compound & system & functional & remark & net areal density of W atoms added per cycle at 400 °C [atoms/nm²] \\
\hline
thermal-mode ALD W on W(110) (precursor: WF6, co-reactant: N2H4) & doses: 10 Pa for 2 s then 100 Pa for 10 s, with 5 s purges & a mean-field microkinetic model on rev-vdW-DF2 (worse than guessing on published processes) & this model missed its lab check; saturation is unsure, as dense layers rebuild the surface; self-limited growth & 0.93 \\